Calculated properties

Within r2SCAN, RhSc2 (I4/mcm) is found to have an enthalpy of formation of -0.71 eV atom⁻¹.
AlBS3 (C2/c) was studied in HSEsol, where its computed min. direct gap equals 1.82 eV, its theoretical density equals 2.94 g/cm^3 and its energy relative to competing phases equals 82 meV per atom.
YNiGe3 (Cmmm) was studied in r2SCAN, where its atomic volume equals 17.9 Å³/atom.
Within r2SCAN, MgK6Si8 (R-3) is found to have a theoretical density of 1.67 g/cm^3, an energy relative to competing phases of 32 meV per atom and an E_coh per atom of 3.05 eV atom⁻¹.